Calculated properties

Compound	Space group	Functional	Result
SnAl2Ag8	C2/m, monoclinic	r2SCAN	Bader volume averaged over Ag sites 18.5 Å³; Bader volume averaged over Al sites 11.6 Å³; Bader volume averaged over Sn sites 20.3 Å³
MnFr4Sb2Cl12	R-3m, rhombohedral	r2SCAN+U+rVV10	Bader volume averaged over Fr sites 41.4 Å³; Bader volume averaged over Mn sites 11.1 Å³; Bader volume averaged over Sb sites 18.6 Å³; Bader volume averaged over Cl sites 31.9 Å³
C18H14BrN3O2S	P-1, triclinic	r2SCAN+rVV10	Bader volume averaged over C sites 10.1 Å³; Bader volume averaged over H sites 6.4 Å³; Bader volume averaged over O sites 14.8 Å³; Bader volume averaged over N sites 13.9 Å³; Bader volume averaged over S sites 23.4 Å³; Bader volume averaged over Br sites 40.3 Å³
Ni6Si2B	P-62m	r2SCAN	Bader volume averaged over Ni sites 10.3 Å³; Bader volume averaged over Si sites 10.4 Å³; Bader volume averaged over B sites 7.2 Å³